First-principles data

formula; symmetry; functional; bulk modulus B_0 [GPa]
HfTiVN3; No. 156; DFT-PBEsol; 294
Ce2N2Te; No. 164; DFT-PBEsol; 102